Simulation summary

Formula, Space group, System, Method, Remark, Result
the second intermediate in the aqueous cleavage of the Ga-As bond of Ga(OH)2(H2O)-AsH2 (a cluster model of GaAs) by H3PO4, -, "1 further explicit water, etchant at 1 mol/L, a path on which the metal first binds the new group; at this point: with the bond whole and a new group other than water on the metal", B3LYP-D4/C-PCM, -, Ga–As distance to the leaving group 2.455 Å
monoclinic (P21/c) ZrO2 where Gd and Sc occupy 3.12% and 3.12% of the cation sites and compensating vacancies occupy 1.56% of the O sites, -, "no applied stress, one SQS realization with cell contents Zr30GdScO63", LDA, -, "mean strain-clamped static permittivity, electronic plus ionic 19.2; smallest eigenvalue of the static εr tensor at zero strain change 16.0; middle principal static relative permittivity at fixed strain 20.0; ε_max^S (static, largest principal value) 21.7"
sp²-bonded a-BN with one extra Ga atom, -, averaged over cells with only the lowest-energy site of each counted, DD-PBE0 on r2SCAN geometries, "not checked against measurements; the glass is a bond-switching model; charge or spin leaves the guest in some cells; an electronic state is unsure; this method may prefer other sites; a charge between them is left out, as it didn't stay on the guest", transition level (3+/+) above Ev 0.13 eV
β-Ga2O3, C2/m, "Fe on Ga's site, on the 4i site with 6 O neighbours at a mean 2.00 Å", DD-RSH-CAM, -, "nearest-neighbour Fe–O distance, charge state +3 1.91 Å; displacement of Fe from the lattice site in charge state +3 0.20 Å; nearest-neighbour Fe–O distance, charge state +2 1.92 Å; displacement of Fe from the lattice site in charge state +2 0.22 Å; nearest-neighbour Fe–O distance, charge state 0 1.95 Å; displacement of Fe from the lattice site in charge state 0 0.02 Å"
CH3NC(CH3)NCH on Ru(10-11), -, -, rev-vdW-DF2, -, net QTAIM charge on the adsorbate -0.67 e; adsorption-induced work function shift Δφ for a surface area of 0.93 nm² per adsorbate -1.40 eV; highest harmonic vibrational frequency of the adsorbate 3069 1/cm
NiSi, "Pnma, No. 62", "N atoms dispersed at random in the lattice interstices, c = 12.0/100 per lattice site, no phonons, direction-averaged", PBEsol + Kubo-Greenwood, "not checked against measurements; a cell changed shape, which a film might not allow", ρ_res 190 μΩ-cm; specific residual resistivity of the defects ρ0/c 16 μΩ cm per % of sites
bare w-ZnO(10-10), -, "C atom (in C6H18HfN3; bonded to 3 H and N; one of 6 alike) of the adsorbed product of the step Hf(NMe2)4 → Hf(NMe2)3* + NMe2*, at a coverage of 0.75/nm²", r2SCAN ΔSCF on r2SCAN+rVV10 geometries, "its lab check passed, but had no case like this; the product may have lower forms", BE(C 1s) relative to E_vac of the surface prior to adsorption (single-line experimental calibration) 290.80 eV
Si(001)-(2×1) surface covered with adsorbed hydrogen, -, "band of the bend of SiH bonded to three Si (4 modes per cell) at the reacting site before the step BH3(g) + H* → BH2* + H2(g) (at a surface Si atom), A_cell = 2.4 nm²", rev-vdW-DF2, not checked against measurements, infrared intensity per cell for polarization perpendicular to the surface 0.4 km/mol
InGaZnO4 (space group R3m) doped with 1.4×10²¹ cm⁻³ Hf on 11.1% of the In sites, -, "crystal with separate Ga and Zn layers, neutral dopants in a periodic supercell, undoped r2SCAN lattice parameters, Cs site symmetry, without SOC", TASK on r2SCAN geometries, "the same calculation in HSE06 missed its lab check; another form is close in energy, and other methods may prefer it", "band-filling shift of the absorption edge for as many electrons in the rigid bands of the dopant-free host 1.265 eV; m*_opt (undoped host, rigid bands, same electron concentration) 0.476 m₀; unscreened plasma frequency ħω_p (rigid-band model of the undoped host, same electron density) 1.99 eV"
ordered Mg0.5Zn0.5O, "Pmc21, No. 26", "As_Zn center, chemically ordered alloy", r2SCAN with HSE06 band edges, an unsure finite-size correction, "ZPL (e⁻ capture at q = +3) 1.95 eV; Franck–Condon relaxation energy on electron trapping by the +3 charge state 0.99 eV; ⟨ħω⟩ (e⁻ capture, initial q = +3) 42 meV; S (Huang–Rhys, lower bound) for e⁻ capture at q = +3 23.5; classical electron capture barrier for charge state +3 0.23 eV; PL FWHM (300 K, electron capture, initial charge +3) 0.59 eV"
In4NiCa, "Cmcm, No. 63", "r²SCAN geometry, a < c < b setting", r2SCAN, -, mean Fermi velocity vF 8.55 ×10⁵ m/s
scission of surface-bound CH2NH2 into surface-bound CH2 and NH2 on Co(0001), -, -, optB88-vdW//rev-vdW-DF2, the same calculation in rev-vdW-DF2 missed its lab check, activation energy from the adsorbed reactant 0.93 eV
isolated neutral V–Lu diatomic system, -, "state: lowest found, energy reference: free atoms", scalar-relativistic MP2, "not checked against measurements; less sure, as one determinant describes the pair poorly; far from CCSD(T), as second order isn't enough", energy relative to the separated atoms at R = 1.8 Å -0.158 eV
tetragonal BaTiO3, P4mm, Na on Ba's site, r2SCAN with HSE06 band edges, the perfect host is probably unstable at 0 K; this method missed its lab check, max. stable charge state q 1 e; lower limit of the stable charge states -1 e
amorphous InGaZnO_x (In/Ga/Zn molar ratio 10/1/1), -, "O atom (bonded to 3 In and 1 Zn at 2.08 to 2.21 Å), pristine, quenched model 2", HSE06 on r2SCAN geometries, such values missed their lab check; a learned potential made the glass, ¹⁷O quadrupolar coupling constant C_Q 2.88 MHz
"TiN(111), with a full layer of O in the places of the next N, and H on one O in three", -, "surface Ti atom (bonded to 3 O, and to O and N of the adsorbate; 0.8 Å above the adsorbate-free surface's top heavy atom) beside intact adsorbed NO, coverage 1.08 per nm²", PBEsol ΔSCF on r2SCAN+rVV10 geometries, "its lab check passed, but had no case like this; an idealized termination; its calibration, in a metal, may not carry over; a bond of the surface opens", "EB(Ti 2p3/2) (EF = 0, calibrated to one experimental line) 455.87 eV"